Computed values

Within B2GP-PLYP-D3(BJ)//ωB97X-D3(BJ), the gas-phase dissociative electron attachment e⁻ + CoMe2 → CoMe⁻ + CH3 (remark: not checked against measurements; a ground state's spin is unsure) is found to have a thermochemical threshold at 0 K of 1.72 eV.

the gas-phase dissociative electron attachment e⁻ + AlEtCl2 → AlCl2 + C2H5⁻ was studied in PBE0-D3(BJ)//ωB97X-D3(BJ) (remark: not checked against measurements), where its thermochemical threshold at 0 K equals 3.56 eV.